First-principles data

r²SCAN predicts that the 193Ir Mössbauer spectrum of intermetallic RhIrZn2 (Cm) has a quadrupole splitting (Ir) of -0.71 mm/s, a field gradient Vzz (Ir) of -4.35 ×10²¹ V/m² and a field gradient's asymmetry (Ir) of 0.63.
r²SCAN gives the 197Au Mössbauer spectrum of intermetallic CuAu (Pmma) a quadrupole splitting (Au) of -0.72 mm/s, a field gradient Vzz (Au) of -6.79 ×10²¹ V/m² and a field gradient's asymmetry (Au) of 0.09.
r²SCAN predicts that the 193Ir Mössbauer spectrum of intermetallic Mn2IrPt9 (P4/mmm) has a quadrupole splitting (Ir) of -0.20 mm/s, a field gradient Vzz (Ir) of -1.27 ×10²¹ V/m² and a field gradient's asymmetry (Ir) of 0.00.
r²SCAN predicts that the 193Ir Mössbauer spectrum of intermetallic Sc5IrAl4 (P4/mmm) has a quadrupole splitting (Ir) of -1.90 mm/s, a field gradient Vzz (Ir) of -12.3 ×10²¹ V/m² and a field gradient's asymmetry (Ir) of 0.00.
r2SCAN+rVV10 gives the 197Au Mössbauer spectrum of Y8Au3Te4Se (R-3m) a quadrupole splitting (Au) of 2.14 mm/s, a field gradient Vzz (Au) of 18.9 ×10²¹ V/m² and a field gradient's asymmetry (Au) of 0.65.
r²SCAN gives the 197Au Mössbauer spectrum of strontium calcium gold phosphide SrCaAu2P2 (P-3m1) a quadrupole splitting (Au) of 5.70 mm/s, a field gradient Vzz (Au) of 53.7 ×10²¹ V/m² and a field gradient's asymmetry (Au) of 0.00.
r²SCAN gives the 197Au Mössbauer spectrum of yttrium gold antimonide YAu4Sb (F-43m) a quadrupole splitting (Au) of -2.61 mm/s, a field gradient Vzz (Au) of -24.6 ×10²¹ V/m² and a field gradient's asymmetry (Au) of 0.00.
r²SCAN predicts that the 197Au Mössbauer spectrum of intermetallic Sc4Pd5Au (C2/m) has a quadrupole splitting (Au) of 2.79 mm/s, a field gradient Vzz (Au) of 23.0 ×10²¹ V/m² and a field gradient's asymmetry (Au) of 0.96.